Simulation summary

Calculations on K₅NaSe₃ (potassium sodium selenide) (P-62m, #189) with GGA-PBE yield a formation energy of -0.94 eV per atom.

With GGA-PBEsol, we obtain for Ge₅Si₃ (P3m1, #156) (-3.6% uniaxial deformation along [0001], cell otherwise fixed) a lowest optical phonon frequency at Γ (imaginary shown as negative) of 46.01 cm-1.

Calculations on aktashite (Cu₆Hg₃As₄S₁₂) with GGA-PBEsol (remark: without LO-TO splitting) yield a highest Γ-point phonon frequency of 367 cm-1.

With r²SCAN, we obtain for CdHg3Zn2Te6 (P3m1) a formation energy of -0.35 eV per atom.